Simulation summary

formula  functional  remark  activation energy for adatom hopping along the easiest direction [eV]
a single Cu adatom on Ru(0001) with Ni in a quarter of its top layer  r2SCAN+rVV10  not checked against measurements; the program warned about an electronic state; the added element's arrangement is assumed  0.157
Ru monomer on Cu(111)  DFT (PBEsol)  the same calculation in r2SCAN+rVV10 missed its lab check on barriers  0.017